Computed values

At the r2SCAN+rVV10 level, Mo6MgTe6 in C2/m shows a shear modulus of 20.0 GPa, an E-modulus of 51.0 GPa, a negative ratio of transverse to axial strain of 0.27, a density of 6.91 g/cm³, a hydrostatic bulk modulus of 29.0 GPa and a universal anisotropy index (5G_V/GR + KV/KR − 6) of 6.1.

According to r2SCAN meta-GGA, Pd7Rh in Fm-3m has a shear modulus of 64.1 GPa, an E-modulus of 173 GPa, a negative ratio of transverse to axial strain of 0.35, a density of 11.8 g/cm³, a hydrostatic bulk modulus of 186 GPa and a universal anisotropy index (5G_V/GR + KV/KR − 6) of 0.82.

At the r2SCAN meta-GGA level, Co4TaTi3 in R-3m shows a shear modulus of 80.8 GPa, an E-modulus of 210 GPa, a negative ratio of transverse to axial strain of 0.30, a density of 8.54 g/cm³, a hydrostatic bulk modulus of 177 GPa and a universal anisotropy index (5G_V/GR + KV/KR − 6) of 0.06.

According to r2SCAN meta-GGA, Ba3Cu2Ga3 in C2/m has a shear modulus of 16.1 GPa, an E-modulus of 41.4 GPa, a negative ratio of transverse to axial strain of 0.29, a density of 5.44 g/cm³, a hydrostatic bulk modulus of 31.8 GPa and a universal anisotropy index (5G_V/GR + KV/KR − 6) of 1.4.